DFT results

We ran RPA@PBEsol on TiPdPtGa (F-43m) (remark: doubtful: it includes the strain energy of another functional's geometry) and found that its formation energy per atom is -0.8 eV atom⁻¹.
We ran v2-sregTM on InGa2AsSb2 (P3m1) (biaxially strained by -2.4% in the (0001) plane) and found that its calculated band gap is 0.0 eV.
When AlNi3Pt4 (I4/mmm) is calculated with DFT (LDA), the calculated band gap is 0.0 eV.
We ran PET-OMat-S (machine-learned potential) on Ba2NiCuAs2 (P-6m2) (remark: without LO-TO splitting) and found that its highest-frequency Γ mode without LO–TO splitting is 190 cm-1.